[WC] tantalum vanadium nitride (TaV₃N₄) (R3̄m, rhombohedral): electronic DOS in a window of about ±0.2 eV centered on the Fermi energy = 0.765 states/eV per atom
[r2SCAN] ordered NbS₀.₅Se₁.₅, two-dimensional (2D) nanosheet, lattice parameters set to Re₂SSe₃ values: electronic DOS in a window of about ±0.2 eV centered on the Fermi energy = 0.931 states/eV per atom
[PBEsol] CoPt₃GeSi₃ (Pm, monoclinic): electronic DOS in a window of about ±0.2 eV centered on the Fermi energy = 0.297 states/eV per atom
[LDA] fcc Ni: electronic DOS in a window of about ±0.2 eV centered on the Fermi energy = 1.605 states/eV per atom, average Fermi velocity = 2.946 10⁵ m/s, spin polarization P close to the Fermi level = -79.16 %, Voigt–Reuss–Hill shear modulus = 114.8 GPa, E_VRH = 299.8 GPa, C11 = 351.1 GPa; vs expt.: shear modulus 78 GPa (approximate value), Young's modulus 207 GPa (bulk), C11 250 GPa (single crystal, 298 K, demagnetised)